Computed values

Compound & Space group & System & Method & Workfunction [eV] \\
\hline
Ti$_{4}$TaRu & C2/m & (0 1 0) surface, t$_{film}$ = 8.9 Å & DFT-PBEsol & 4.49 \\